Y2ZrO5 [P21/c] by r2SCAN meta-GGA => G-modulus 53 GPa, Young's modulus 142 GPa
L21 Co2FeGa by r2SCAN meta-GGA => G-modulus 105 GPa, Young's modulus 269 GPa
Cd2Sn2SbP3 [C2] by r2SCAN meta-GGA => G-modulus 28 GPa, Young's modulus 72 GPa
Ta5Mo4Mn [P4/mmm] by r2SCAN meta-GGA => G-modulus 89 GPa, Young's modulus 239 GPa
triclinic Sc7TaW12O48 [P1] by r2SCAN meta-GGA => G-modulus 23 GPa, Young's modulus 58 GPa
SrCr10O15 [Cmce] by r2SCAN meta-GGA => G-modulus 76 GPa, Young's modulus 198 GPa
orthorhombic (As3S4)(AsF6) [Pbcm] by r2SCAN+rVV10 => G-modulus 7 GPa, Young's modulus 18 GPa
orthorhombic Y4BiS2 [Cmcm] by r2SCAN+rVV10 => G-modulus 40 GPa, Young's modulus 104 GPa
hexagonal Hf5ZrN6 [P63/mcm] by r2SCAN meta-GGA => G-modulus 184 GPa, Young's modulus 450 GPa
NaAsS2 [R-3] by r2SCAN+rVV10 => G-modulus 12 GPa, Young's modulus 30 GPa
orthorhombic CaPdIn4 [Cmcm] by r2SCAN+rVV10 => G-modulus 29 GPa, Young's modulus 76 GPa
CsPt [P63/mmc] by r2SCAN meta-GGA => G-modulus 11 GPa, Young's modulus 31 GPa
orthorhombic Mg2Pd5Bi [Pbam] by r2SCAN meta-GGA => G-modulus 35 GPa, Young's modulus 97 GPa
tetragonal LiSn3Te4 [I4/mmm] by r2SCAN+rVV10 => G-modulus 20 GPa, Young's modulus 53 GPa
orthorhombic Hf2TiO6 [Pbcn] by r2SCAN meta-GGA => G-modulus 74 GPa, Young's modulus 194 GPa
orthorhombic potassium magnesium chloride by r2SCAN+rVV10 => G-modulus 16 GPa, Young's modulus 41 GPa
hexagonal ReOs [P-6m2] by r2SCAN meta-GGA => G-modulus 250 GPa, Young's modulus 625 GPa
orthorhombic ErVO3 by r2SCAN meta-GGA => G-modulus 95 GPa, Young's modulus 247 GPa
tetragonal Mg2CdZnS4 [I-42m] by r2SCAN meta-GGA => G-modulus 23 GPa, Young's modulus 61 GPa
rhombohedral Ti2ZnN [R-3m] by r2SCAN meta-GGA => G-modulus 89 GPa, Young's modulus 223 GPa
monoclinic Al7BN8 [Cm] by r2SCAN meta-GGA => G-modulus 139 GPa, Young's modulus 344 GPa
cubic MoZn7 [Fm-3m] by DFT (PBEsol) => G-modulus 51 GPa, Young's modulus 134 GPa
orthorhombic Cu6InGe [Pmm2] by r2SCAN meta-GGA => G-modulus 46 GPa, Young's modulus 123 GPa
Ag18Bi5RuSe18 [P1] by r2SCAN+rVV10 => G-modulus 12 GPa, Young's modulus 33 GPa
Zr3AsTe3 [P21/m] by r2SCAN meta-GGA => G-modulus 37 GPa, Young's modulus 92 GPa
trigonal BaPt6B4 [P-3m1] by r2SCAN meta-GGA => G-modulus 40 GPa, Young's modulus 113 GPa
orthorhombic Nb7B6C3 [Cmmm] by r2SCAN meta-GGA => G-modulus 214 GPa, Young's modulus 517 GPa
triclinic BiFe7(PO4)8 [P1] by r2SCAN+U => G-modulus 13 GPa, Young's modulus 26 GPa
orthorhombic HgGeTe [Imm2] by r2SCAN+rVV10 => G-modulus 12 GPa, Young's modulus 34 GPa
triclinic BaSrGdBiO6 [P-1] by r2SCAN+rVV10 => G-modulus 63 GPa, Young's modulus 162 GPa
ScNbFe4 [F-43m] by r2SCAN meta-GGA => G-modulus 87 GPa, Young's modulus 215 GPa
cubic LiMgCuAl [F-43m] by DFT (PBEsol) => G-modulus 51 GPa, Young's modulus 123 GPa